Simulation summary

Task: estimate the r2SCAN meta-GGA result for a two-dimensional crystal of NbSe5 [Cmcm] (thickness of 3 layers).
Answer: density of states within about 0.2 eV of the Fermi level 0.305 states/eV per atom

Task: estimate the EAM (force field) result for TiW5PtAl [Pmm2].
Answer: elastic Debye temperature 348.4 K

Task: estimate the HSE06 hybrid DFT result for the (010) Ag3Cu4 surface [Cm] (4.1 Å slab).
Answer: density of states within about 0.2 eV of the Fermi level 0.257 states/eV per atom

Task: estimate the HSE06 hybrid DFT result for a neutral vacant selenium site (Va_Se) in Ba2Ag2SeTeF2 [P4mm] (calculated in a cell of 32 atoms).
Answer: computed widest gap near the Fermi level 1.843 eV and computed gap between filled and empty levels 1.843 eV

Task: estimate the r²SCAN+rVV10 result for a neutral O vacancy (2-fold site) in CuTi2O5 [C2/c] (32-atom cell).
Answer: computed widest gap near the Fermi level 0.273 eV and computed gap between filled and empty levels 0.273 eV

Q: What does DFT-LDA give for 2H-MoSSe?
A: The volume is 18 Å³ per atom.

Task: estimate the r²SCAN+D3(BJ) result for substitutional tellurium on the selenium site (Te_Se) (site 7 of 8) in ordered Hf0.25Zr0.5Ti0.25Se2 [P3m1] (1-in-32 replacement).
Answer: lattice constant a 3.730 Å, lattice constant c 24.66 Å, mean distance from the doped site to its 3 nearest neighbours 2.862 Å and change in volume per atom 0.830 %

Q: What does r2SCAN meta-GGA give for the (11-20) CsZnAs surface [P-6m2] (8.4 Å slab)?
A: The computed smallest direct gap is 1.581 eV.

Task: estimate the r²SCAN+D3(BJ) result for a neutral vacant scandium site (Va_Sc) (site 1 of 2) in ordered YSc0.5In0.5N2 [C2/m] (calculated in a cell of 32 atoms).
Answer: net spin moment of the cell 3 μB and largest spin moment on one atom 0.458 μB

Q: What does r²SCAN+rVV10 give for 2H-tungsten disulfide [P63/mmc]?
A: The bulk modulus is 60 GPa.
In the lab, it shows a bulk modulus of 61 GPa.

Q: What does DFT (PBEsol) give for the (100) Co3NiCu3 surface [I4mm] (6.2 Å slab)?
A: The magnetic moment is 0.8 μB per atom.

Task: estimate the r²SCAN+SOC result for substitutional sodium on the calcium site (Na_Ca) in SrCaGaSi [Amm2] (1-in-7 replacement) (remark: doubtful: it includes the strain energy of another functional's geometry).
Answer: substitution energy 1.1 eV